optB88-vdW//rev-vdW-DF2 run on reaction Mo(CH2CHCH2)Cp(CO)2* → Mo(cyclo[CCHCHCHCH])(CH2CHCH2)(CO)2* + H* on Mo(111) (remark: the same calculation in rev-vdW-DF2 missed its lab check) finished: Ea from the adsorbed reactant = 0.66 eV, transition-state energy relative to the gas-phase reactant = -3.95 eV
rev-vdW-DF2 run on CH₃CH(CH₂)CH₃ transfer from adsorbed Al(CH₃CH(CH₂)CH₃)2F to the Al-terminated Ni₂Al₃(101̄1) surface to leave adsorbed Al(CH₃CH(CH₂)CH₃)F (remark: this method missed its lab check) finished: Ea from the adsorbed reactant = 0.49 eV, transition-state energy relative to the gas-phase reactant = -1.66 eV
RPBE//rev-vdW-DF2 run on (CH₃)₃CNH₂* → CH₃C(CH₂)(CH₃)NH₂* + H* on Ir(111) with 2.5 Me-amd per nm², 1.61 nm² cell, Me-amd: N,N'-dimethylacetamidinate (remark: the reactant is unbound in this method, so this means little) finished: Ea from the adsorbed reactant = 1.00 eV
r²SCAN+rVV10//rev-vdW-DF2 run on the reaction SiCH3* → CH3* + Si* on Al/Cu-terminated θ-CuAl2(101) (remark: the same calculation in rev-vdW-DF2 missed its lab check) finished: Ea from the adsorbed reactant = 1.01 eV
optB88-vdW//rev-vdW-DF2 run on reaction CoCp(CO)2* → Co(CO)2* + (Cp)* on Si-terminated CoSi2(111) precovered with 8.1 Cl per nm², 1.49 nm² cell (remark: the same calculation in rev-vdW-DF2 missed its lab check on clean surfaces' barriers; the surface itself rearranges; a lower path may have been missed; only an estimate, as no saddle converged; DFT didn't follow the whole path) finished: Ea from the adsorbed reactant = 2.14 eV, transition-state energy relative to the gas-phase reactant = 1.50 eV
optB88-vdW//rev-vdW-DF2 run on reaction Al(hfac)* → Al* + hfac* on Al/Cu-terminated η2-CuAl(001) (axes b < c < a), hfac: hexafluoroacetylacetonate (remark: the same calculation in rev-vdW-DF2 missed its lab check; the barrier may be too low, as DFT didn't follow the whole path) finished: Ea from the adsorbed reactant = 1.42 eV
RPBE//rev-vdW-DF2 run on the reaction Al(CH3)2Cl* → Al(CH3)2* + Cl* on Al-terminated RuAl(100) precovered with 2.5 (EtCp) per nm², 1.61 nm² cell (remark: the saddle has no imaginary mode on a rigid slab; the layer rearranges into a higher form than its reference, and a lower one may exist; the search may have missed a lower arrangement of the layer; the reactant is unbound in this method, so this means little; the top lies below the separated reactants or products) finished: Ea from the adsorbed reactant = -0.14 eV
RPBE//rev-vdW-DF2 run on SiHI₂* dissociation into SiI₂* and H* on Si-terminated Mo₃Si(110) with 4.4 preadsorbed Cl atoms per nm², 1.35 nm² cell (remark: the layer rearranges into a higher form than its reference, and a lower one may exist) finished: Ea from the adsorbed reactant = 0.25 eV